Simulation summary

TlHfF5 (P21/c) by r2SCAN meta-GGA => volume 14.8 Å³/atom
Ru3Ba2O8 (100) (C2/m) by RPBE => adsorption energy of H by RPBE -0.04 eV, adsorption energy of CH3 by RPBE 1.23 eV, adsorption energy of H less that of CH3 by RPBE -1.27 eV
Ga2FeHf6 (P-62m) by r2SCAN meta-GGA => largest atomic moment 1.31 μB, magnetisation 0.00 T, size of the spin polarisation at Fermi level 0.00 %, lead of parallel spins over the best other order -14 meV per magnetic atom
Sn3Ti16MnO40 (P1) by r2SCAN meta-GGA (remark: the magnetic order is undecided) => largest atomic moment 2.51 μB, magnetisation 0.05 T, lead of parallel spins over the best other order 0.0 meV per magnetic atom
orthorhombic perovskite NaSbO3 by DD-r2SCANH with spin-orbit coupling => calculated band gap 4.20 eV; vs expt.: NaSbO3 (ilmenite, R-3): band gap = 3.6 eV
Re3NbTa4 (001) (Pmmm) by RPBE => adsorption energy of H by RPBE -0.83 eV
GeSiS4 (I-4), neutral S vacancy, S-rich by r2SCAN meta-GGA => formation energy 1.97 eV
pyrite-type ZnSe2 (Pa-3) by DFT-LDA => formation energy -0.34 eV/atom
Cu4Ca3Ba2Tl2O12 (I4/mmm) by r2SCAN+rVV10 => shear modulus 60 GPa, Young's modulus 153 GPa
AlInCu2Te4 (100) (I-4) by the study of adsorption in HSE06 (starting from r2SCAN's structures) => adsorption energy of CO by HSE06 -0.45 eV
ScZr2Ni (Cmcm), (041) surface, no spin by r2SCAN meta-GGA => work function 3.49 eV
Zr2HfN4 (Pnma) by HSE06 hybrid DFT => formation energy -1.71 eV/atom
MgTeO4 (P21/c) by r2SCANh => volume 11.0 Å³/atom
Zn2Ca (011) (Imma) by r2SCAN meta-GGA (remark: on (011), C next to Ca, H to Ca and Zn) => barrier to splitting adsorbed CH4 in r2SCAN 1.48 eV, barrier to splitting gaseous CH4 in r2SCAN 1.321 eV, energy of CH4's fragments side by side in r2SCAN 0.80 eV, transition-state energy for splitting CH4 in r2SCAN 1.32 eV
GaCo3Ge2 (P6/mmm) by r2SCAN meta-GGA => density 7.90 g/cm³, energy above competing phases 7 meV/atom, cohesive energy 4.24 eV/atom, states at Fermi level 0.34 per eV per atom
scheelite-type Mo2GdLiO8 (I-4) by HSE06 hybrid DFT => calculated least direct gap 4.66 eV